wurtzite CdS in P6₃mc, hexagonal
functional: DFT-PBE
remark: doubtful
mean high-frequency relative permittivity: 6.168
direction-averaged n(0): 2.484
experiment: electronic permittivity = 5.4 (wurtzite), refractive index = 2.44 (single crystal, at 633 nm, light polarisation listed as parallel, [100] acoustic wave)

SnTiBa₂O₆ in P4/mmm, tetragonal, +2% uniaxial strain along [001], other dimensions held
functional: DFT-PBEsol
ΔE vs. the undeformed cell: 4.166 meV/atom
axial stress under uniaxial loading (tensile positive): 5.285 GPa

ScZnGe in P-62m
functional: PET-OMat-S (machine-learned potential)
volume: 18 Å3/atom

ordered Zr₀.₅Ti₀.₅N in R-3m, rhombohedral, -3.6% biaxial strain in the (0001) plane
functional: DFT (r2SCAN)
DOS near EF (about ±0.2 eV): 0.354 states/eV per atom

HfZr4Ti3Si8 in Pm, -1.5% biaxial strain in the (001) plane
functional: PET-MAD-S 1.6 (machine-learned potential)
ΔE vs. the undeformed cell: 7.103 meV/atom
average of the two in-plane principal stresses (tension taken as positive): -4.713 GPa

Ge₂BiSb₃Te₈ in Pm, monoclinic
functional: rev-vdW-DF2
E_f: -0.1 eV per atom

AuSbSSe in R3m, rhombohedral
functional: PBE+D3(BJ)
DOS near EF (about ±0.2 eV): 0.695 states/eV per atom
avg. Fermi velocity vF: 4.133 10⁵ m/s

In₂Cu₃Li in P-3m1, trigonal
functional: AM05
E_f: 0.2 eV per atom

WSeTe, freestanding sheet, +2% biaxial strain in its plane
functional: PBE0@PBE
remark: doubtful
E_vac − E_VBM: 5.9 eV

ordered Hf₀.₅Zr₀.₅O₂ in Pc, monoclinic
functional: DFT-PBE
computed smallest valence-to-conduction band gap at the same k-point: 3.855 eV

In₂PI in P3m1, trigonal, at 3 GPa
functional: PBE+D3(BJ)
unit-cell edge length a: 4.006 angstrom
c-axis length: 22.62 angstrom
density: 6.141 g/cm^3
average nearest-neighbor distance: 2.827 angstrom
shortest In–X distance (X in the first shell): 2.462 angstrom
longest In bond length in the first coordination shell: 3.154 angstrom

VWS₂Se₂ in P3m1, trigonal, on the lattice of WMoS2Se2
functional: hybrid DFT (HSE06)
largest single-site spin moment (m_max): 1.034 Bohr magnetons

ZnCoSiO₄ in Imma, orthorhombic, +2% biaxial strain in the (100) plane, other dimensions held
functional: DFT-PBEsol
computed smallest valence-to-conduction band gap at the same k-point: 0.707 eV

FeLu₃B₇ in Cmcm, orthorhombic
functional: DFT-PBE
magnetic moment: 0.0 μB per atom

NbKH₃ in Pm-3m, cubic, -1% biaxial strain in the (111) plane
functional: PET-OMAD-S (machine-learned potential)
lowest zone-center optical phonon frequency (negative if imaginary): 48.62 cm-1

CdNd in Pm-3m, cubic, +2% biaxial strain in the (110) plane
functional: DFT-PBEsol
volume: 28 Å3/atom

Ni₉NbTaTi in P4mm, tetragonal
functional: DFT-PBE
DOS near EF (about ±0.4 eV): 0.940 states/eV per atom

PtIrO₄ in Cmmm, orthorhombic, +2% uniaxial strain along [100]
functional: MACE-MPA-0 (machine-learned potential)
volume: 11 Å3/atom

GaIn₂As₃ in P3m1, trigonal, on the lattice of In2GaP3
functional: PET-OMat-S (machine-learned potential)
remark: without LO-TO splitting
top zone-centre optical mode: 272 cm-1

InScYN₃ in Cmcm, orthorhombic
functional: revPBE
remark: doubtful: it includes the strain energy of another functional's geometry
relative energy E_rel (reference: I4mm ordering): -4.764 meV/atom

InBSb2 in P3m1
functional: DFT-PBEsol
E_f: 0.5 eV per atom

HfZr3O8 in I-42m, -2.4% biaxial strain in the (001) plane
functional: PBE0
computed Eg: 6.8 eV

ReMo₂WSe₈, freestanding sheet, on the lattice of WMo2ReS8
functional: optB86b-vdW
E_vac − EF: 4.1 eV

InGaN2 in P3m1, +3% biaxial strain in the (11-20) plane
functional: DFT-PBEsol
strain perpendicular to the (11-20) plane: -2.054 %

Mg2SiSe6S, sheet, -1.5% biaxial strain in its plane
functional: hybrid DFT (HSE06)
remark: doubtful: the cells may differ in a second way, such as a distortion that only some of them made, so their differences needn't come from the stated change
computed Eg: 1.8 eV

La₂Be₃P₄ in P-6m2, hexagonal, -0.75% biaxial strain in the (0001) plane
functional: PET-OMAD-S (machine-learned potential)
volume: 22 Å3/atom

CoFeB₂ in Pmc2₁, orthorhombic, +1.6% uniaxial strain along [001]
functional: DFT-PBE
longest Co bond length in the first coordination shell: 2.147 angstrom
mean transverse strain ε_trans: -0.493 %

LaFeNi4 in P-6m2, +2.25% biaxial strain in the (0001) plane
functional: DFT-PBEsol
volume: 14 Å3/atom

WSnO₅ in Pmc2₁, orthorhombic, -1% uniaxial strain along [001]
functional: DFT-PBEsol
computed Eg: 1.3 eV

Hf₂ScRbO₆ in Amm2, orthorhombic, at 7.5 GPa
functional: PET-OMat-S (machine-learned potential)
volume: 13 Å3/atom

B19 IrW
functional: DFT (LDA)
remark: doubtful: the k-mesh, or the interpolation on it, may be too coarse
DOS near EF (about ±0.2 eV): 0.587 states/eV per atom
avg. Fermi velocity vF: 5.763 10⁵ m/s

NbNa₂NO₆ in R32, rhombohedral
functional: DFT-PBE
volume: 16 Å3/atom